Calculated properties

| Crystal | Space group | System | Method | Volume per atom [Å³ per atom] |
|---|---|---|---|---|
| Zr₃CN₂ | C2/m | uniaxially strained by +3% along [100] | PBE | 13 |